Task: estimate the HSE06 result for a (010) slab of VAgTeO₅ in No. 14 (outermost layer Ag (out of AgO), subsurface O (out of AgO), O, V, O, Te, O and O, from the bulk band edges).
Answer: conduction band minimum below the vacuum level 3.35 eV

Q: What does r²SCAN+rVV10 give for a (001) slab of C₁₄H₁₂CdN₈S₂ in No. 2 (outermost layer S, subsurface C, from the bulk band edges)?
A: The conduction band minimum below the vacuum level is 4.85 eV.

Q: What does HSE06 give for a (010) slab of PZO in No. 8 (outermost layer Pb₂O₂, subsurface O, from the bulk band edges)?
A: The conduction band minimum below the vacuum level is 2.10 eV.

Q: What does HSE06 give for a (101̄) slab of SnSbBS₄ in No. 4 (outermost layer Sn, subsurface S, from the bulk band edges)?
A: The conduction band minimum below the vacuum level is 3.48 eV.

Task: estimate the r2SCAN result for a (001) slab of palladium pyrophosphate in No. 15 (outermost layer half a layer of Pd, subsurface 2 O, from the bulk band edges).
Answer: conduction band minimum below the vacuum level 5.99 eV

Task: estimate the r2SCAN result for a (110) slab of Cu₂Te₂O₅Cl₂ in No. 81 (outermost layer O, subsurface Cl, from the bulk band edges).
Answer: conduction band minimum below the vacuum level 5.12 eV

Q: What does HSE06 give for a (112̄0) slab of K₂SnN₆H₁₂ in No. 148 (outermost layer H, subsurface H, H, N, H, H, 2 N and H, from the bulk band edges)?
A: The conduction band minimum below the vacuum level is 1.55 eV.

Q: What does r2SCAN give for a (112̄) slab of CaGeP₂O₈ in No. 12 (outermost layer O, subsurface O, from the bulk band edges)?
A: The conduction band minimum below the vacuum level is 3.10 eV.